Calculated properties

TaNbPt (P4/nmm) by DFT (r2SCAN) -> volume 17 Å³/atom
CsRbH2 (P4/mmm), under biaxial strain of +2.4% in the (110) plane by DFT (PBEsol) -> volume 25 Å³/atom
LiK2F6 (P-62m) by SevenNet-0 (machine-learned potential) -> volume 15 Å³/atom
P3Cl14Br (I4/m) by DFT (PBEsol) -> volume 26 Å³/atom